Calculated properties

[PET-MAD-S 1.6+D3(BJ) (machine-learned potential)] Ga3PAs2 (space group Pmn21, #31): formation energy from the elements = -0.46 eV atom⁻¹
[DFT-PBE] CsRbPt3S4 (cesium rubidium platinum sulfide) (space group Fmm2, #42): formation energy from the elements = -0.74 eV atom⁻¹
[PET-OMat-S (machine-learned potential)] Ru-Ni compound Ru5Ni (space group Pmn21, #31): formation energy from the elements = 0.07 eV atom⁻¹
[PET-MAD-S 1.6 (machine-learned potential)] Li4Ge2Se5S (space group P1): formation energy from the elements = -0.92 eV atom⁻¹
[DFT-PBEsol] Cu-Au-Sn compound CuAuSn (space group I4/mmm, #139): formation energy from the elements = -0.13 eV atom⁻¹
[PET-OMAD-S (machine-learned potential)] Al8P3As2Sb3 (space group Pm): formation energy from the elements = -0.32 eV atom⁻¹
[DFT-PBEsol] ZrO2 (zirconium oxide) (space group C2/m, #12): formation energy from the elements = -3.46 eV atom⁻¹ [expt.: ZrO2 (phase not stated): formation enthalpy -1101.3 kJ/mol, or -3.8047 eV/atom (298 K)]
[LAK] ordered Hf0.75Zr0.25N (space group Pm-3m, #221): formation energy from the elements = -1.81 eV atom⁻¹
[DFT-PBEsol] SiSbAsO7 (space group P63, #173): formation energy from the elements = -1.37 eV atom⁻¹
[SevenNet-l3i5 (machine-learned potential)] ordered AgSbTe1.5Se0.5 (space group I4/mmm, #139): formation energy from the elements = -0.05 eV atom⁻¹
[LAK] IrRuO4 (iridium ruthenium oxide) (space group Cmmm, #65): formation energy from the elements = -1.23 eV atom⁻¹
[PBE+D4] ordered In0.2Ga0.4Al0.4Sb (space group R3m, #160) (remark: doubtful: it includes the strain energy of another functional's geometry): formation energy from the elements = -0.05 eV atom⁻¹
[DFT-PBEsol] spinel MgIn2O4 (space group Fd-3m): formation energy from the elements = -1.93 eV atom⁻¹
[DFT-PBEsol] ordered GeSe1.5S0.5 (space group P1, #1): formation energy from the elements = -0.25 eV atom⁻¹
[PBE+D3(BJ)] BiSbTe3 (space group R3m, #160), nanosheet, 1L: formation energy from the elements = -0.08 eV atom⁻¹
[vdW-DF-cx] α-SnO: formation energy from the elements = -1.40 eV atom⁻¹ [expt.: formation enthalpy -286 kJ/mol (tetragonal)]
[DFT-PBEsol] La2OSeS (space group Pmn21): formation energy from the elements = -2.67 eV atom⁻¹
[DFT (r2SCAN)] Sn3PbSeS3 (space group P4/mmm, #123) (remark: doubtful: it includes the strain energy of another functional's geometry): formation energy from the elements = -0.46 eV atom⁻¹
[PBE+D3(BJ)] PtSTe (space group P3m1, #156): formation energy from the elements = -0.40 eV atom⁻¹
[PBE+D3(BJ)] ordered InAs0.5Sb0.5 (space group P3m1, #156) (remark: doubtful: it includes the strain energy of another functional's geometry): formation energy from the elements = -0.07 eV atom⁻¹
[DFT-PBEsol] ordered ScGa0.5Al0.5O3 (space group R3, #146): formation energy from the elements = -3.06 eV atom⁻¹
[DFT-PBEsol] BiSb3Se2Te4 (space group Cm, #8): formation energy from the elements = -0.18 eV atom⁻¹
[DFT-PBE] Sc2GaN3 (space group P-3m1) (remark: doubtful: it includes the strain energy of another functional's geometry): formation energy from the elements = -1.26 eV atom⁻¹
[DFT-PBEsol] double perovskite Ba2NiWO6: formation energy from the elements = -2.41 eV atom⁻¹